1. LiBeP (space group P-6m2): PBEsol E<sub>f</sub> -0.48 eV atom⁻¹
2. Hf<sub>2</sub>VPt (space group Fm-3m): rMS-RPBEl E<sub>f</sub> -0.53 eV atom⁻¹
3. Hf<sub>2</sub>Au<sub>2</sub>CuZnAl<sub>2</sub> (space group P-4m2): LDA (remark: doubtful: it includes the strain energy of another functional's geometry) E<sub>f</sub> -0.38 eV atom⁻¹
4. Nb<sub>3</sub>Zn<sub>2</sub> (space group I4/mmm): PBEsol E<sub>f</sub> 0.05 eV atom⁻¹